PET-OMat-S (machine-learned potential) gives monoclinic AlGaInN3 in P2_1, monoclinic a Voigt–Reuss–Hill shear modulus of 91.94 GPa, a polycrystalline Young's modulus (Hill) of 230.8 GPa, a ν_VRH of 0.255, a Vickers hardness (empirical model) of 13.88 GPa, an isotropic aggregate VP of 7.084 km s⁻¹ and a vt (polycrystal) of 4.061 km s⁻¹. SevenNet-0 (machine-learned potential) predicts that WAlN2 in P3m1 has a Voigt–Reuss–Hill shear modulus of 41.95 GPa, a polycrystalline Young's modulus (Hill) of 116.8 GPa, a C11 of 220.9 GPa, a C12 of 134.2 GPa, a C13 of 136.9 GPa and a C33 of 438.9 GPa. Measurements on TaC (Fm-3m) find a shear modulus of 220 GPa (B1, 300 K), a Young's modulus of 560 GPa, a C11 of 550 GPa (B1, single crystal, neutron data), a C12 of 150 GPa (B1, single crystal, neutron data) and a C44 of 190 GPa (B1, single crystal, neutron data). PET-OMAD-S (machine-learned potential) predicts that rock-salt tantalum carbide has a Voigt–Reuss–Hill shear modulus of 156.3 GPa, a polycrystalline Young's modulus (Hill) of 400.9 GPa, a C11 of 663.2 GPa, a C12 of 129.3 GPa and a C44 of 107.5 GPa. SevenNet-l3i5 (machine-learned potential) predicts that InGa2AlSb4 in Cm has a Voigt–Reuss–Hill shear modulus of 16.37 GPa, a polycrystalline Young's modulus (Hill) of 42.29 GPa, a ν_VRH of 0.292, a Vickers hardness (empirical model) of 2.472 GPa, an isotropic aggregate VP of 3.313 km s⁻¹ and a vt (polycrystal) of 1.796 km s⁻¹. SevenNet-0 (machine-learned potential) gives SrPb2BaHF7 in Amm2 a Voigt–Reuss–Hill shear modulus of 21.12 GPa, a polycrystalline Young's modulus (Hill) of 55.99 GPa, a maximum zone-centre vibrational frequency of the computational cell of 848.4 1/cm, an E_mix (ref. Sr3BaHF7 and Pb3BaHF7, both Amm2) of -13.81 meV/atom, a ν_VRH of 0.326 and an isotropic aggregate VP of 3.718 km s⁻¹. GGA-PBE gives orthorhombic Ga2In3PAs4 in Imm2, orthorhombic (remark: doubtful) a Voigt–Reuss–Hill shear modulus of 30.63 GPa, a polycrystalline Young's modulus (Hill) of 77.44 GPa, a ν_VRH of 0.264, a Vickers hardness (empirical model) of 4.625 GPa, an isotropic aggregate VP of 4.332 km s⁻¹ and a vt (polycrystal) of 2.453 km s⁻¹. PET-OMat-S+D3(BJ) (machine-learned potential) gives CdI2-type hafnium disulfide a Voigt–Reuss–Hill shear modulus of 29.25 GPa, a polycrystalline Young's modulus (Hill) of 71.31 GPa, a C11 of 138.9 GPa, a C12 of 29.75 GPa, a C13 of 10.30 GPa and a C33 of 51.62 GPa. PET-OMat-S (machine-learned potential) predicts that monoclinic Al3In5AsPSb6 in Pm, monoclinic has a Voigt–Reuss–Hill shear modulus of 23.00 GPa, a polycrystalline Young's modulus (Hill) of 58.74 GPa, a maximum zone-centre vibrational frequency of the computational cell of 351.9 1/cm, an E_mix (ref. In5Al3As2Sb6 and In5Al3P2Sb6, both Pm) of 1.302 meV/atom, a ν_VRH of 0.277 and a Vickers hardness (empirical model) of 3.472 GPa. MACE-MPA-0 (machine-learned potential) gives Fe2CoPt2MnNi2 in C2/m a Voigt–Reuss–Hill shear modulus of 94.64 GPa, a polycrystalline Young's modulus (Hill) of 244.0 GPa, a maximum zone-centre vibrational frequency of the computational cell of 279.3 1/cm and an E_mix (ref. Fe2CoPt2Ni3 and Fe2CoPt2Mn3, both C2/m) of -27.13 meV/atom. PET-OMAD-S (machine-learned potential) predicts that monoclinic CuAuHf4 in C2/m, monoclinic has a Voigt–Reuss–Hill shear modulus of 46.78 GPa and a polycrystalline Young's modulus (Hill) of 124.8 GPa. PET-OMAD-S+D3(BJ) (machine-learned potential) predicts that rhombohedral Al4GaInN6 in R3, rhombohedral has a Voigt–Reuss–Hill shear modulus of 94.81 GPa, a polycrystalline Young's modulus (Hill) of 243.6 GPa, a C11 of 330.7 GPa, a C12 of 135.7 GPa, a C13 of 108.8 GPa and a C33 of 329.2 GPa. GGA-PBEsol predicts that cubic Sn3Au4Sc4Ge in P-43m, cubic has a Voigt–Reuss–Hill shear modulus of 48.71 GPa, a polycrystalline Young's modulus (Hill) of 126.2 GPa, a maximum zone-centre vibrational frequency of the computational cell of 243.2 1/cm, an E_mix (ref. ScAuSn and ScAuGe, both F-43m) of 9.252 meV/atom, a ν_VRH of 0.295 and an isotropic aggregate VP of 4.321 km s⁻¹. PET-OMAD-S (machine-learned potential) predicts that monoclinic Zn2HgCd2Se3S2 in Cm, monoclinic has a Voigt–Reuss–Hill shear modulus of 20.47 GPa, a polycrystalline Young's modulus (Hill) of 55.04 GPa, a maximum zone-centre vibrational frequency of the computational cell of 302.3 1/cm and an E_mix (ref. Cd2HgZn2S5 and Cd2HgZn2Se5, both Cm) of -2.069 meV/atom. PET-OMat-S (machine-learned potential) gives orthorhombic SnNiCuAg in Pmn2_1, orthorhombic a Voigt–Reuss–Hill shear modulus of 20.50 GPa, a polycrystalline Young's modulus (Hill) of 57.94 GPa, a ν_VRH of 0.413, an isotropic aggregate VP of 3.824 km s⁻¹, a vt (polycrystal) of 1.473 km s⁻¹ and a θD^el of 200.2 K. MACE-MPA-0 (machine-learned potential) gives antiperovskite PbCa3O in Pm-3m, cubic a Voigt–Reuss–Hill shear modulus of 40.10 GPa, a polycrystalline Young's modulus (Hill) of 96.24 GPa, a C11 of 94.77 GPa, a C12 of 32.86 GPa, a C44 of 47.67 GPa and a ν_VRH of 0.200. PBEsol+D3(BJ) predicts that orthorhombic Cs6Cl5Br in Cmmm, orthorhombic has a Voigt–Reuss–Hill shear modulus of 14.30 GPa and a polycrystalline Young's modulus (Hill) of 35.45 GPa. SevenNet-0 (machine-learned potential) gives orthorhombic NiPdCoMn in Pmm2, orthorhombic a Voigt–Reuss–Hill shear modulus of 42.35 GPa, a polycrystalline Young's modulus (Hill) of 111.1 GPa, a ν_VRH of 0.311, an isotropic aggregate VP of 4.103 km s⁻¹, a vt (polycrystal) of 2.147 km s⁻¹ and a θD^el of 307.2 K. PET-OMAD-S+D3(BJ) (machine-learned potential) gives trigonal ordered GaTe0.5Se0.5 in P-3m1, trigonal a Voigt–Reuss–Hill shear modulus of 21.88 GPa, a polycrystalline Young's modulus (Hill) of 54.68 GPa, a C11 of 86.48 GPa, a C12 of 25.44 GPa, a C13 of 14.89 GPa and a C33 of 54.74 GPa. MACE-MPA-0 (machine-learned potential) predicts that InAlO3 in R32 has a Voigt–Reuss–Hill shear modulus of 86.36 GPa, a polycrystalline Young's modulus (Hill) of 224.4 GPa, a C11 of 331.6 GPa, a C12 of 156.4 GPa, a C13 of 109.4 GPa and a C33 of 277.4 GPa. SevenNet-0 (machine-learned potential) predicts that rhombohedral TiNi8GeSi6 in R3, rhombohedral has a Voigt–Reuss–Hill shear modulus of 24.10 GPa, a polycrystalline Young's modulus (Hill) of 69.06 GPa, a C11 of 219.4 GPa, a C12 of 165.7 GPa, a C13 of 145.7 GPa and a C33 of 200.4 GPa. PET-OMat-S (machine-learned potential) gives rhombohedral Ga5PAs2Sb2 in R3m, rhombohedral a Voigt–Reuss–Hill shear modulus of 33.28 GPa, a polycrystalline Young's modulus (Hill) of 82.78 GPa, a C11 of 102.1 GPa, a C12 of 31.47 GPa, a C13 of 25.97 GPa and a C33 of 113.4 GPa. MACE-MPA-0 (machine-learned potential) predicts that rhombohedral AlInY2O6 in R3, rhombohedral has a Voigt–Reuss–Hill shear modulus of 66.81 GPa, a polycrystalline Young's modulus (Hill) of 175.7 GPa, a C11 of 276.2 GPa, a C12 of 139.0 GPa, a C13 of 94.88 GPa and a C33 of 231.7 GPa. PET-OMat-S (machine-learned potential) gives MgZnCd4Te6 in Cm a Voigt–Reuss–Hill shear modulus of 13.92 GPa, a polycrystalline Young's modulus (Hill) of 36.95 GPa, a maximum zone-centre vibrational frequency of the computational cell of 241.1 1/cm, an E_mix (ref. MgCd2Te3 and ZnCd2Te3, both Imm2) of 1.039 meV/atom, a ν_VRH of 0.328 and an isotropic aggregate VP of 3.236 km s⁻¹. PET-MAD-S 1.6 (machine-learned potential) gives orthorhombic Zn2HgSeTe2 in Imm2, orthorhombic a Voigt–Reuss–Hill shear modulus of 21.39 GPa and a polycrystalline Young's modulus (Hill) of 55.78 GPa.